Calculated properties

Calculations on BeF4OSn2 [P-1, #2] with r2SCAN+rVV10 with independent particles and HSE06's gap yield an electronic permittivity by independent particles of 3.62, a Abbe number of 20.0, a spread of the onset of absorption between polarisations of 0.36 eV and an absorption coefficient at 589 nm of 0.00 per μm.